monoclinic ordered Cs0.5Na0.5GeF3 (Pm, #6) was studied in DFT-HSE06, where its calculated density equals 2.786 g/cm³, its mean nearest-neighbor separation equals 1.993 Å, its lattice parameter a equals 5.264 Å, its b-axis length equals 6.521 Å, its unit cell dimension c equals 7.403 Å and its lattice angle β of the conventional cell equals 103.2 °.
Within DFT-r2SCAN, tetragonal ordered Mg0.25Cd0.25Zn0.5S (I-4, #82) is found to have a calculated density of 3.790 g/cm³, a mean nearest-neighbor separation of 2.379 Å, a lattice parameter a of 5.603 Å, a unit cell dimension c of 11.05 Å, a Cd–neighbour distance averaged over the 4 closest atoms of 2.535 Å and a Mg–neighbour distance averaged over the 4 closest atoms of 2.449 Å.
Within r2SCAN+rVV10, trigonal ZrNbS3Te (P3m1, #156) is found to have a calculated density of 4.859 g/cm³, a mean nearest-neighbor separation of 2.578 Å, a lattice parameter a of 3.585 Å, a unit cell dimension c of 12.52 Å and a ⟨d⟩ from the Nb site to its 6 NNs of 2.521 Å.
Within DFT-r2SCAN, tetragonal Hf2TaWSi2 (P-4m2, #115) is found to have a calculated density of 12.51 g/cm³, a mean nearest-neighbor separation of 2.695 Å, a Ta–neighbour distance averaged over the 8 closest atoms of 2.673 Å and a W–neighbour distance averaged over the 8 closest atoms of 2.673 Å.